With r2SCAN, we obtain for La₁₁Rh₄Ga₉ (Cmmm) an unscreened plasma frequency of 2.66 eV, an rms band velocity at the Fermi level of 3.11 ×10⁵ m/s, a product of resistivity and mean free path of 23.3 ×10⁻¹⁶ Ω m², a plasma frequency along the direction where it is lowest of 1.74 eV, a largest principal plasma frequency of 3.72 eV and a best-axis ρλ of 12.9 ×10⁻¹⁶ Ω m².